{"formula": "Ta2MoRe", "sg": "Fm-3m", "case": "(110) surface", "xc": "the study of adsorption in HSE06 (starting from r²SCAN's structures)", "H adsorption energy (HSE06) [eV]": -1.164}
{"formula": "HfCuGeAs(112) slab", "sg": "P4/nmm, tetragonal", "xc": "the study of adsorption in HSE06 (starting from r²SCAN's structures)", "H adsorption energy (HSE06) [eV]": -0.69}